Simulation summary

| compound | symmetry | system | theory | remark | gallium-69 contact hyperfine constant [MHz] | Ga-69 dipolar hyperfine constant A_dip (A∥ = A_iso + 2A_dip) [MHz] |
|---|---|---|---|---|---|---|
| InGaZnO4 (IGZO) | P2/m, monoclinic | Os-on-Ga substitution, Ga and Zn ordered in rows, charge +2, spin 1/2, about Cs symmetry, nucleus: Ga with 4 O at 1.87 to 1.93 Å, 3.19 Å from the atom with the most spin | PBEsol on HSE06 geometries | the isotropic part lacks core polarization | -58.2 | 0.48 |
| β-gallium(III) oxide | - | Zn-on-Ga substitution, charge 0, spin 1/2, on the Ga site with 4 O at a mean 1.84 Å, about Cs symmetry, nucleus: Ga with 4 O at 1.83 to 1.87 Å, 4.43 Å from the atom with the most spin, mean of 2 alike | DD-PBE0 on HSE06 geometries | the isotropic part lacks core polarization | -2.79 | 0.75 |
| wurtzite gallium nitride | P63mc, hexagonal | H–F defect pair (H_i–F_i), charge +1, spin 1/2, about C1 symmetry, nucleus: Ga with 4 N at 1.92 to 1.95 Å, 4.38 Å from the atom with the most spin | hybrid DFT (HSE06) | a lower, rearranged state exists; the isotropic part lacks core polarization | 6.83 | 2.24 |